Calculated properties

| compound | symmetry | functional | formation energy referenced to the Amm2 phases of Hg₃ZnSe₂Te₂ and Hg₃ZnS₂Te₂ [meV per atom] |
|---|---|---|---|
| Hg₃ZnSeSTe₂ | Amm2, orthorhombic | OFR2 | -3.472 |